Computed values

According to PET-OMat-S (machine-learned potential), Hf6Al2PN (No. 12) has a K0 of 130 GPa.
At the PET-OMat-S (machine-learned potential) level, LaAuZnSb2 (No. 156) shows a K0 of 50 GPa.
According to PET-OMat-S (machine-learned potential), Cr5Fe (Cmmm) has a K0 of 185 GPa.
At the MACE-MPA-0 (machine-learned potential) level, TaMnRu6 (No. 123) shows a K0 of 261 GPa.
According to r2SCAN, CoPd5Si3 (No. 119) has a K0 of 181 GPa.
According to r2SCAN+D3(BJ), SnZnS2 (No. 156) has a K0 of 33 GPa.
At the PBEsol level, La4In5Te13 (Pbam) shows a K0 of 48 GPa.
At the HSE06 level, Ta3WTi2C6 (No. 164) shows a K0 of 332 GPa.
At the PET-MAD-S 1.6 (machine-learned potential) level, Ge2Si7C3 (No. 8) shows a K0 of 120 GPa.
At the PET-OMat-S (machine-learned potential) level, ZrLiGe (I4/mmm) shows a K0 of 72 GPa.
According to SG4, Cu2SnS2Te (No. 44) has a K0 of 69 GPa.
At the MACE-MPA-0 (machine-learned potential) level, In2AlP2As (No. 8) shows a K0 of 73 GPa.
According to PET-MAD-S 1.6 (machine-learned potential), Ba2TiSTe2Se (Immm) has a K0 of 45 GPa.
According to PET-OMat-S (machine-learned potential), Fe4Cd3Ge (P4/mmm) has a K0 of 75 GPa.
According to PET-OMat-S (machine-learned potential), Co2Al3 (No. 139) has a K0 of 145 GPa.
According to r2SCAN, PbSi4O9 (No. 5) has a K0 of 150 GPa.
According to MACE-MPA-0 (machine-learned potential), Hf2SiNi4Ge4 (No. 71) has a K0 of 136 GPa.
According to CHGNet 0.3.0 (machine-learned potential), TiTaO4 (No. 12) has a K0 of 110 GPa.
According to EAM (force field), Ni5Co2Ag4 (No. 8) has a K0 of 127 GPa.
At the HSE06 level, NbIrCo (No. 194) shows a K0 of 300 GPa.
At the PET-OMat-S (machine-learned potential) level, TiCuB (R3m) shows a K0 of 148 GPa.
At the SOGGA11 level, Rb2Ge2PAs (No. 156) shows a K0 of 30 GPa.
According to PET-MAD-S 1.6+D3(BJ) (machine-learned potential), C5As4 (R3c) (remark: doubtful: the cell is unstable against strain in DFT) has a K0 of 7 GPa.
At the PBEsol level, Li7Nb12O24 (No. 2) shows a K0 of 120 GPa.
At the HSE06 level, calcium metatantalate (CaTa2O6) (No. 123) shows a K0 of 224 GPa.
According to PBEsol, Y3CoC4 (No. 12) has a K0 of 126 GPa.
At the PET-OMat-S (machine-learned potential) level, RbPbIBr2 (No. 36) shows a K0 of 14 GPa.
At the PBEsol level, TiVCu (No. 65) shows a K0 of 152 GPa.
According to PBEsol, Hf3B2 (No. 127) has a K0 of 172 GPa.
According to SevenNet-l3i5 (machine-learned potential), Ta2V3N5 (No. 187) has a K0 of 304 GPa.
According to MACE-MPA-0 (machine-learned potential), La2PdZnSb2O2 (No. 115) has a K0 of 79 GPa.
At the PBEsol level, MgCdS2 (No. 115) shows a K0 of 60 GPa.